Computed values

[rev-vdW-DF2] the reaction RuCl2(CO)2* → RuCl2(CO)* + CO* on Ru(0001) precovered with 9.8 O per nm², 1.02 nm² cell (remark: the barrier may be too high, as the path starts above the reactants' lowest state): d(Ru–C) at the transition state for the bond being cleaved = 2.99 Å, rigid-slab imaginary frequency at the first-order saddle point, given as a positive number = 55 cm-1, net QTAIM charge on the adsorbate in the transition state = -0.19 e, ΔZPE‡ (forward) = -0.04 eV